Simulation summary

formula & symmetry & system & functional & remark & substitution energy [eV] \\
\hline
orthorhombic SnMg$_2$GeN$_4$ & Pmn2$_1$ & In substituting for Sn, sublattice concentration 1/4 & PET-OMat-S (machine-learned potential) & - & 1.09 \\
monoclinic BiSnAg$_2$Te$_4$ & P2/m & Si substituting for Bi, sublattice concentration 1/4 & r²SCAN & - & 1.15 \\
orthorhombic Cu$_4$PdSr$_2$Sb$_3$ & C222 & Bi substituting for Sb (4-fold site), sublattice concentration 1/9 & HSE06 & - & 0.48 \\
tetragonal Pd$_{14}$NbSc & P4/mmm & Cd substituting for Pd (site 2 of 5), sublattice concentration 1/28 & r²SCAN & - & -1.17 \\
monoclinic ZrO2 & P21/c & Ca substituting for Zr, 1 in 8 & LDA & doubtful: it includes the strain energy of another functional's geometry & 6.85 \\
triclinic GaPSSe$_3$ & P1 & Te substituting for S, sublattice concentration 1/6 & r²SCAN-L & doubtful: it includes the strain energy of another functional's geometry & 0.77 \\
skutterudite Ru$_4$BaSb$_{12}$ & - & Os substituting for Ru, sublattice concentration 1/8 & MS1 & doubtful: it includes the strain energy of another functional's geometry & 0.84 \\
rhombohedral La$_8$As$_3$P$_3$N & R-3m & S substituting for P, sublattice concentration 1/6 & r²SCAN & - & -1.41 \\
tetragonal VY$_2$PO$_8$ & I-4m2 & Sb substituting for P, sublattice concentration 1/4 & r²SCAN & - & 5.21 \\
A15 SnTa$_3$ & - & W substituting for Ta, sublattice concentration 1/24 & HSE06 & - & 0.34 \\
tetragonal strontium titanate & - & Pb substituting for Ti, sublattice concentration 1/8 & PBEsol & - & 8.13 \\
fergusonite LaNbO4 & C2/c & Au substituting for Nb, 1 in 4 & HSE06 & doubtful: the cells may differ in a second way, such as a distortion that only some of them made, so their differences needn't come from the stated change & 12.95 \\